Calculated properties

| Compound | Space group | Method | Result |
|---|---|---|---|
| Cs2CeCu3F12 | R-3m, rhombohedral | r2SCAN+U | formation enthalpy -2.8 eV atom⁻¹ |
| Sr4In5Ge2 | P2/m, monoclinic | DFT (r2SCAN) | elastic stiffness constant C44 23.8 GPa; elastic stiffness constant C55 13.8 GPa; elastic stiffness constant C66 24.0 GPa; elastic stiffness constant C15 2.0 GPa; elastic stiffness constant C25 -1.0 GPa; elastic stiffness constant C35 -2.8 GPa |
| ordered CuIn0.5Al0.5Se2 | I-4, tetragonal | r2SCAN+SOC | spin-orbit splitting energy Δ0 of the valence band 0.11 eV; spin-splitting energy ΔE (VB) 1 meV; valence-band spin-splitting coefficient α 0.07 eV Å; magnitude of the conduction-band spin splitting 0.00 meV |
| type III KGdP4O12 | - | DFT (r2SCAN) | valence band edge splitting ΔEv between spin channels 0.01 eV; fully spin-polarised energy range at the bottom of the conduction band 1.16 eV |
| Sc4As3Te | Cmmm, orthorhombic | DFT (r2SCAN) | elastic stiffness constant C11 159 GPa; elastic stiffness constant C12 31.1 GPa; elastic stiffness constant C13 66.7 GPa; elastic stiffness constant C22 198 GPa; elastic stiffness constant C23 31.2 GPa; elastic stiffness constant C33 160 GPa |
| Bi4GeSe7 | P-3m1, trigonal | r2SCAN+rVV10 shifted to the HSE06 gap | calculated absorption edge offset above Eg 0.42 eV; direct absorption edge (α = 10 μm⁻¹) 1.72 eV; absorption coefficient at 589 nm from direct transitions 32 per μm; ideal solar cell efficiency for a 0.5 μm thick absorber with direct absorption only 20.9 % |
| Nb2Rh6B | Fm-3m, cubic | DFT (r2SCAN) | electronic density of states at the Fermi level N(EF) 0.55 per eV per atom |
| La2IrAl3 | P63/mmc | DFT (r2SCAN) | plasma frequency ωp 2.47 eV; root mean square (RMS) electron velocity on the Fermi surface 2.92 ×10⁵ m/s; bulk resistivity × electron mean free path 29.2 ×10⁻¹⁶ Ω m²; minimum plasma energy ħω_p 2.04 eV; maximum plasma frequency 3.16 eV; ρ0λ along the best axis 18.6 ×10⁻¹⁶ Ω m² |